According to r²SCAN+rVV10, Ag diffusion along the coincidence interface of Cu(111) with two sheets of graphene (lattice-matched at 12:13 surface cells with a 16.1° twist, mismatch strain of -1.5% and -1.5% taken up by graphene) (remark: the same calculation in r2SCAN missed its lab check; an idealized interface) has a diffusion barrier of the Ag_CuV_Cu pair along [$\bar{1}$01] of 0.74 eV, a diffusion barrier of the Ag_CuV_Cu pair along [1$\bar{2}$1] of 0.74 eV, an E$_{m}$(Ag_i) along [$\bar{1}$01], interstitial or interstitialcy of 0.73 eV and an E$_{m}$(Ag_i) along [1$\bar{2}$1], interstitial or interstitialcy of 0.73 eV.